First-principles data

DFT-PBEsol run on FePt₄Pd intermetallic in P4/mmm, moments aligned in the same direction finished: cell volume per atom = 14.4 A^3/atom
DFT (r2SCAN) run on La₈As₂Sb₂SeS₃ in C2/m finished: cell volume per atom = 29.4 A^3/atom
TM run on Pd3Al7 in Im-3m finished: cell volume per atom = 16.4 A^3/atom
DFT (LDA) run on NpS in Fm-3m finished: cell volume per atom = 19.2 A^3/atom
DFT (r2SCAN) run on La₄IrRh₃Au₂ intermetallic in Cm, ε_[100] = +2.25%, uniaxial finished: cell volume per atom = 23.4 A^3/atom
BEEF-vdW run on PtCu₃Al₆ intermetallic in P3m1, biaxial ε_∥ = +1.2%, (0001) plane finished: cell volume per atom = 15.8 A^3/atom
MACE-MPA-0 (machine-learned potential) run on Ba₂ZrGeO₆ in P4/mmm, P4/mmm atomic arrangement with 67% mixed pairs finished: cell volume per atom = 13.9 A^3/atom
DFT (r2SCAN) run on CaCdPH in P6₃mc, biaxial ε_∥ = +1%, (0001) plane finished: cell volume per atom = 19.3 A^3/atom